Simulation summary

Calculations on diamond (carbon) (+2% biaxial strain in the (001) plane, other dimensions held) with GLLB-SC yield a mean electron effective mass of 0.39 m_e. Experiment gives unstrained C (diamond, Fd-3m) an electron mass of 0.386 m_e (single crystal, conductivity, time-resolved cyclotron resonance). With DFT (PBE), we obtain for calcite calcium carbonate (#167) a mean electron effective mass of 1.81 m_e. Calculations on YInN2 (P3m1) with r2SCAN meta-GGA yield a mean electron effective mass of 0.14 m_e. With DFT-LDA, we obtain for ordered In0.5Sc0.5N (#160) a mean electron effective mass of 0.21 m_e. With mBJ, we obtain for α-lithia (-2% biaxial strain in the (001) plane) a mean electron effective mass of 0.58 m_e. With DFT (PBEsol), we obtain for GaBPSb (#156) (+3% biaxial strain in the (0001) plane) a mean electron effective mass of 0.28 m_e. Calculations on rhombohedral BaTiO3 (R3m) (+3% uniaxial strain along [0001]) with DFT-LDA yield a mean electron effective mass of 1.00 m_e. Measurements on unstrained BaTiO3 (P4mm) find an electron mass of 6.5 m_e. With mBJ, we obtain for 3C-silicon carbide (+2% uniaxial strain along [001]) a mean electron effective mass of 0.32 m_e. Experiment gives unstrained SiC (zincblende, F-43m) an electron mass of 0.31 m_e. With DFT (PBEsol), we obtain for LaYCu2O4 (#10) (remark: doubtful: it relaxed to a cell whose proportions differ from the given one's by over 8%) a mean electron effective mass of 0.63 m_e. Calculations on ordered ZnSe0.5Te0.5 (#115) (+3% uniaxial strain along [001]) with DFT-LDA yield a mean electron effective mass of 0.08 m_e. Calculations on ordered Ga0.5Al0.5N (#160) with DFT (PBE) yield a mean electron effective mass of 0.21 m_e. Calculations on InAl2As2Sb (#119) with DFT (PBEsol) yield a mean electron effective mass of 0.07 m_e.